Calculated properties

DFT-r2SCAN gives neutral antisite Zn on the In sublattice in In<sub>2</sub>ZnMg<sub>5</sub> [#12] (32-atom cell, from the pure elements) a ΔE<sub>f</sub> of 0.3 eV.

DFT-r2SCAN predicts that a neutral Ge vacancy in Sr4GeSeI2 [P2/m] (32-atom cell, from the pure elements) has a ΔE<sub>f</sub> of 3.0 eV.